DFT results

At the G0W0+BSE level, MgZn5S4Se2 [P3m1] shows a 589 nm refractive index with excitonic contributions included of 2.439.
At the HSE06+BSE level, YbBr2 [Pnnm] shows a 589 nm refractive index with excitonic contributions included of 1.987.
According to G0W0+BSE, MgAl10O16 [R3m] has a 589 nm refractive index with excitonic contributions included of 1.714. Measurements on MgAl10O16 (spinel, Fd-3m) find a refractive index of 1.729 (at 589 nm, synthetic).
According to HSE06+BSE, Yb2O2S [P-3m1, #164] (at 3 gigapascals) has a 589 nm refractive index with excitonic contributions included of 2.253.
At the G0W0+BSE level, Li2HgGeS2Se2 [Fmm2, #42] (biaxially strained by -1% in the (001) plane) shows a 589 nm refractive index with excitonic contributions included of 2.617.
According to HSE06+BSE, CdBrI [P63mc] (at 4 GPa) has a 589 nm refractive index with excitonic contributions included of 2.495.
At the HSE06+BSE level, Sr2GeO4 [Fddd, #70] (ε_[100] = +1.6%, uniaxial) shows a 589 nm refractive index with excitonic contributions included of 1.863.
At the HSE06+BSE level, α-AgGaO2 shows a 589 nm refractive index with excitonic contributions included of 2.514.